DFT results

Ca3Ag3AsSb2 (P-62m), (10-10) surface, 12.7 Å film | PBEsol (remark: doubtful) | vacuum work function: 3.0 eV
Ti-Mo-Al compound Ti2MoAl, thin film exposing the (110) face, thickness ≈ 14 Å, Nb substituted for the outermost Ti | LDA+SOC | vacuum work function: 5.0 eV
lanthanum cobalt nickel arsenide (LaCoNiAs2), thin film exposing the (100) face, thickness ≈ 8 Å, Ce substituted for the outermost La | PBEsol | vacuum work function: 4.2 eV
Sc-Pd-Sn compound ScPd6Sn2 (#189), (10-10) face, 19.4 Å thick film | HSE12s | vacuum work function: 4.7 eV
elemental iron (Fe) (#166), (0001) face, 7.7 Å thick film | HSE06 (remark: doubtful) | vacuum work function: 4.9 eV; vs experimental value: Fe (Im-3m): work function = 4.31 eV (polycrystal)
Ti-Ta-Mn-Ir compound TiTaMnIr, thin film exposing the (110) face, thickness ≈ 9 Å, Co substituted for the outermost Ir | PBEsol | vacuum work function: 4.5 eV
VNiGe (Pnma), (110) surface, 9.3 Å film | GAM | vacuum work function: 4.1 eV
Hf-Nb-Sn compound HfNb2Sn (#11), (010) face, 7.2 Å thick film | PBEsol | vacuum work function: 4.0 eV
Sr-Pd-Au-In compound Sr2PdAuIn4 (#38), (010) face, 9.1 Å thick film | PBEsol | vacuum work function: 3.6 eV
Pt-Cu-Zn compound Pt2CuZn (#166), (11-20) face, 8.3 Å thick film | PBEsol | vacuum work function: 4.9 eV
gold indium antimonide (AuInSb) (#216), (110) face, 11.8 Å thick film | WC | vacuum work function: 4.3 eV
V-Pd-Cu compound VPd2Cu, thin film exposing the (110) face, ~8 Å thick | r2SCAN | vacuum work function: 4.6 eV
Y3RhPd2Sn3 (P-62m), (10-10) surface, 19.5 Å film | mBEEF | vacuum work function: 3.3 eV
Mg-Zr-Rh compound MgZrRh (#62), (010) face, 9.4 Å thick film | HSE06 | vacuum work function: 3.9 eV
ScHf2Zn9, (100) film, about 8 Å thick (on the ordered crystal's own axes), with Ga for the outermost Zn | r2SCAN | vacuum work function: 4.2 eV
V-Ru-Ni-Ga compound VRuNiGa (#119), (100) face, 7.6 Å thick film | LDA | vacuum work function: 4.9 eV
americium(III) oxychloride (AmOCl) (#129), (101) face, 10.2 Å thick film | PBEsol (remark: doubtful) | vacuum work function: 4.3 eV
La-Au-Ag compound La2Au4Ag3, thin film exposing the (001) face, slab thickness of about 7 Å, indexed in the ordered cell, Au atoms nearest the surface replaced with Zn | vdW-DF3-opt1 | vacuum work function: 3.9 eV
La-Ir-Zn compound LaIrZn (#187), (11-20) face, 8.6 Å thick film | r2SCAN | vacuum work function: 3.3 eV
CaCl2-type platinic oxide(100) surface, 11.2 Å thick film | r2SCAN+D3(BJ) | vacuum work function: 6.9 eV
BP2Ti6(10-10) surface (#189), 16.9 Å thick film | HSE06 | vacuum work function: 3.7 eV
Zr-Mn-Rh compound Zr4MnRh3 (#123), (110) face, 11.4 Å thick film | HSE06 (remark: doubtful) | vacuum work function: 3.9 eV
Mg-Ag-Sn compound Mg4Ag3Sn (#166), (11-20) face, 4.7 Å thick film | HSE06 | vacuum work function: 3.9 eV
zirconium rhenium selenide (ZrReSe4), In atom occupying a Re lattice site in a sheet, site fraction 1/6 | PBEsol | vacuum work function: 5.3 eV
calcium rhodium gallium germanide (CaRh2GaGe) (#129), (100) face, 8.3 Å thick film | vdW-DF | vacuum work function: 3.6 eV
scandium nickel gallium germanide (Sc3NiGa3Ge2) (#189), (10-10) face, 11.4 Å thick film | LDA | vacuum work function: 3.7 eV
RuPt (P4/mmm), (110) surface, 5.7 Å film | vdW-DF3-opt1 | vacuum work function: 5.4 eV
Pr-Cd compound PrCd2, thin film exposing the (10-10) face, ~9 Å thick | PBEsol+U+SOC | vacuum work function: 4.3 eV
zirconium titanium nitride (ZrTiN2) (#141), (001) face, 10.9 Å thick film | PBEsol | vacuum work function: 2.5 eV
Ba-Cu-Zn compound Ba2CuZn (#194), (10-10) face, 11.6 Å thick film | HSE06 (remark: doubtful: the k-mesh, or the interpolation on it, may be too coarse) | vacuum work function: 2.5 eV
magnesium tin phosphide (MgSnP), thin film exposing the (100) face, slab thickness of about 9 Å, indexed in the ordered cell, Mg atoms nearest the surface replaced with Ca | mTASK | vacuum work function: 1.9 eV
Ti-Pt-Al compound TiPt2Al4 (#166), (11-20) face, 10.7 Å thick film | MVS (remark: doubtful) | vacuum work function: 4.6 eV